Computed values

Calculations on Ni at the Fe position in monoclinic Fe1 Li1 O8 W2 (space group C2/c, No. 15) (site fraction 1/4) with PBEsol+DMFT (remark: not the ground state) yield a maximum PM-phase persistent d-shell moment of 4.658 Bohr magnetons and a max. instantaneous d moment of 4.692 Bohr magnetons.